Ta2Ru5Al3 [P-1]; DFT (r2SCAN); cell parameter a 4.324 Å; b 5.281 Å; cell parameter along the c axis 6.851 Å
Ge5Si [P-6m2], Al substituting for Si, 1 in 8; DFT (r2SCAN); cell parameter a 3.970 Å; cell parameter along the c axis 19.67 Å; average bond length at the dopant site (4 nearest neighbors) 2.446 Å; relative change in volume per atom 0.442 %
intermetallic Ti2RhCuAl8 [P4/mmm, #123], Hg_Al center (next to 5 Al, 2 Rh and 2 Ti), substituted fraction x = 1/16; DFT (r2SCAN); cell parameter a 4.169 Å; cell parameter along the c axis 12.42 Å; average bond length at the dopant site (9 nearest neighbors) 2.872 Å; relative change in volume per atom 1.033 %
L10 NiCu [P4/mmm]; DFT (r2SCAN); cell parameter a 2.472 Å; cell parameter along the c axis 3.568 Å
L12 scandium trialuminide; DFT (r2SCAN); cell parameter a 4.086 Å; density 3.064 g/cm3; mean nearest-neighbour distance 2.889 Å; average distance between Sc and its 12 nearest neighbours 2.889 Å; vs measured: a = 4.106 Å (L12), density 3.032 g/cm³ (X-ray density)
U4B3C5 [Pmm2, #25], Sc_U center (site 1 of 4), 12.5% Sc-doped; DFT (r2SCAN); cell parameter a 3.243 Å; b 3.604 Å; cell parameter along the c axis 11.80 Å; average bond length at the dopant site (11 nearest neighbors) 2.599 Å; relative change in volume per atom -0.832 %
Hf2S (dihafnium sulfide) [P63/mmc, #194], In_Hf center, substituted fraction x = 1/16; DFT (r2SCAN); cell parameter a 3.378 Å; cell parameter along the c axis 11.82 Å; average bond length at the dopant site (3 nearest neighbors) 2.918 Å; relative change in volume per atom 0.522 %
rhombohedral strontium monouranate; hybrid DFT (HSE06); cell parameter a 3.912 Å; cell parameter along the c axis 18.38 Å; density 7.968 g/cm3; mean nearest-neighbour distance 2.159 Å; minimum nearest-neighbour distance 1.938 Å; vs measured: a = 3.99, c = 18.37 Å
Ga5Al2PAs6 [I-4m2, #119]; DFT (r2SCAN); cell parameter a 3.991 Å; cell parameter along the c axis 39.44 Å
Fe3Co4NiB4 [Cm]; DFT (r2SCAN); cell parameter a 7.085 Å; b 4.153 Å; cell parameter along the c axis 7.174 Å
intermetallic Ru2Co3Cu5 [P-6m2, #187]; DFT-PBEsol; cell parameter a 2.563 Å; cell parameter along the c axis 20.30 Å
tetragonal strontium molybdate(VI), Ce_Mo center, substituted fraction x = 1/4; DFT-PBEsol; cell parameter a 5.485 Å; cell parameter along the c axis 11.74 Å; average bond length at the dopant site (4 nearest neighbors) 2.042 Å; relative change in volume per atom 2.458 %